DFT results

compound	space group	theory	result
AgCuIn2Se4	I-42m	r2SCAN+rVV10	electrons per atom (filled shells, In 5p) 1.5; electrons per atom (filled shells, Se 4p) 4.7; band centre from the Fermi level (filled shells, Se 4p) -3.42 eV
BaCuO3Sr	Imm2	r2SCAN meta-GGA	electron mass (along b) 0.54 m_e
CuTi4Zn3	P4/mmm	r2SCAN meta-GGA	elastic constant (C11) 171 GPa; elastic constant (C12) 84.8 GPa; elastic constant (C13) 100 GPa; elastic constant (C33) 168 GPa; elastic constant (C44) 107 GPa; elastic constant (C66) 69.1 GPa
BiO(NO3)	Aem2	r2SCAN+rVV10	field gradient Vzz (Bi) 29.1 ×10²¹ V/m²; field gradient's asymmetry (Bi) 0.93; quadrupole coupling size (Bi) 297 MHz; highest NQR line (Bi) 45.9 MHz; field gradient Vzz (N) 1.13 ×10²¹ V/m²; field gradient's asymmetry (N) 0.20